Simulation summary

r2SCANh run on Y₃InO₆ in R-3, No. 148, V_O[0] defect, at the O-rich extreme finished: energy of formation = 5.70 eV
r2SCAN run on MgIn₂Ge₃Te₂ in C2, No. 5, V_Te[0] defect, at the Te-rich extreme finished: energy of formation = 2.66 eV
r2SCAN run on CuTaO3 in C2/m, neutral O vacancy, O-rich finished: energy of formation = 5.02 eV
r2SCAN run on Sr₃Pd₂Sb₃ in Cmcm, No. 63, V_Sb[0] defect, at the Sb-rich extreme finished: energy of formation = 1.84 eV
r2SCAN+U run on NbV2O6 in P1, neutral V vacancy, V-rich finished: energy of formation = 4.76 eV
r2SCAN run on Cu2SiTeSe2 in Imm2, neutral Cu vacancy, Cu-rich finished: energy of formation = -0.09 eV
r2SCAN run on Sc₂TiO₅ in Cmc2₁, No. 36, V_Sc[0] defect, at the Sc-rich extreme finished: energy of formation = 12.46 eV
r2SCAN run on HfVN₂ in P6₃/mmc, No. 194, v_N[0] defect, at the N-rich extreme finished: energy of formation = 2.69 eV
r2SCAN run on MgCdSe₂ in P-4m2, No. 115, V_Cd[0] defect, at the Cd-rich extreme finished: energy of formation = 3.72 eV
r2SCAN run on Co2O(PO4) in I41/amd, neutral O vacancy, O-rich finished: energy of formation = 2.06 eV
r2SCAN+U run on tetragonal spinel CoMn₂O₄, V_O[0] defect, at the O-rich extreme finished: energy of formation = 4.26 eV
r2SCAN run on LaPdSb2 in P4/nmm, neutral Pd vacancy, Pd-rich finished: energy of formation = 0.89 eV
HSE06 run on Y₂IrGe₂ in C2/m, No. 12, V_Y[0] defect, at the Y-rich extreme finished: energy of formation = 3.80 eV
r2SCAN run on V₆O₁₃ in Fmmm, No. 69, v_O[0] defect, at the O-rich extreme finished: energy of formation = 3.16 eV
HSE06 run on ZrSnO₄ in P2/c, No. 13, V_O[0] defect, at the O-rich extreme finished: energy of formation = 4.44 eV
r2SCAN run on Zn₂TaN₃ in Cmc2₁, No. 36, V_N[0] defect, at the N-rich extreme finished: energy of formation = 3.43 eV
r2SCAN+rVV10 run on InGaTeSe in P-6m2, No. 187, V_Se[0] defect, at the Se-rich extreme finished: energy of formation = 2.70 eV
r2SCAN+rVV10 run on CaRhBi₂ in P4/nmm, No. 129, V_Bi[0] defect, at the Bi-rich extreme finished: energy of formation = 0.81 eV
r2SCAN run on La₂O₂(O₂) in C2/m, No. 12, V_La[0] defect, at the La-rich extreme finished: energy of formation = 13.12 eV
r2SCAN run on Ti₈CO₄ in P-4m2, No. 115, V_O[0] defect, at the O-rich extreme finished: energy of formation = 5.13 eV
r2SCAN run on Zn₂Sn₂As₃N in C2, No. 5, V_Zn[0] defect, at the Zn-rich extreme finished: energy of formation = 2.32 eV
r2SCAN+rVV10 run on Ba₄Ge₂Te₅Se₃ in P1, No. 1, V_Te[0] defect, at the Te-rich extreme finished: energy of formation = 1.00 eV
r2SCAN run on Ca₃SiO₅ in P6₃mc, No. 186, V_O[0] defect, at the O-rich extreme finished: energy of formation = 6.24 eV
r2SCAN run on Sr₆ZrO₈ in Fm-3m, No. 225, V_O[0] defect, at the O-rich extreme finished: energy of formation = 6.82 eV